Computed values

formula; symmetry; system; method; remark; result; lab value
MnCo2In; Fm-3m; -; r2SCAN meta-GGA; -; "density of states within about 0.2 eV of the Fermi energy 0.993 states/eV per atom; ⟨vF⟩ 2.973 10⁵ m/s; spin polarisation in the vicinity of the Fermi level -56.94 %; largest local spin magnetic moment μ_spin 3.478 μ_B"; -
HfTa2W3C6; P4/mmm; same cell size and shape as HfTa2Nb3C6; r2SCAN+D3(BJ)-ATM; -; density of states within about 0.4 eV of the Fermi energy 0.397 states/eV per atom; -
RuPt2Al4; R-3m; +2% strain applied along the [0001] axis; PET-OMAD-S (machine-learned potential); -; lowest zone-centre optic mode frequency (negative when imaginary) 95.99 1/cm; -
TaZrMoP3; R3; -; PET-OMAD-S (machine-learned potential); -; cell volume per atom 16 Å³/atom; -
HfMo2N2; Immm; -; HSE06 hybrid DFT; -; lowest zone-centre optic mode frequency (negative when imaginary) -47.93 1/cm; -
hexagonal CdSe; -; 4 GPa; r2SCAN meta-GGA; -; calculated minimum direct band gap 1.242 eV; CdSe (P63mc) at ambient pressure: band gap = 1.7 eV (bulk)
Sc3GaO; Pm-3m; -; HSE06 hybrid DFT; doubtful: it includes the strain energy of another functional's geometry; ΔHf -1.6 eV per atom; -
Sr2FeO2Cl2; I4/mmm; -; r2SCAN+rVV10; -; net magnetization 0.5 μB/atom; -
Mn4HgSeTe4; I-4; same cell size and shape as Cd4HgSeTe4; HSE06 hybrid DFT; -; largest local spin magnetic moment μ_spin 4.672 μ_B; -
Nb10SnPb; C2/m; -2.25% strain applied along the [100] axis; PET-OMAD-S (machine-learned potential); without LO-TO splitting; ω_max(Γ) 243 1/cm; -
MgRh3B; Pm-3m; -; DFT (PBEsol); -; bulk modulus 198 GPa; -
YNi4In; F-43m; -; GAM; -; density of states within about 0.2 eV of the Fermi energy 0.772 states/eV per atom; -
Hf3PbC; Cmcm; -; MACE-MPA-0 (machine-learned potential); -; cell volume per atom 19 Å³/atom; -
CsTl2InCl6; R3; on the lattice of CsK2InCl6; PET-OMat-S (machine-learned potential); -; lowest zone-centre optic mode frequency (negative when imaginary) 26.86 1/cm; -
CaSrSeTe; R3m; -; PET-MAD-S 1.6 (machine-learned potential); -; bulk modulus 42 GPa; -
defect chalcopyrite CdAl2Te4; I-4; -; DFT (PBEsol); -; cell volume per atom 32 Å³/atom; -